Simulation summary

Task: estimate the HSE06 result for an interstitial H atom neighboring a vanadium dopant on a Si site in 4H-silicon carbide (4H polytype, charge +1, spin 1/2, on the quasi-cubic site of Si, about C1 symmetry, nucleus: Si with 4 C at 1.85 to 1.95 Å and 1 V at 2.62 Å, 2.62 Å from the atom with the most spin) (remark: the isotropic part lacks core polarization).
Answer: ²⁹Si isotropic hyperfine coupling constant -33.0 MHz and silicon-29 dipolar hyperfine coupling constant (A∥ − A_iso)/2 -1.12 MHz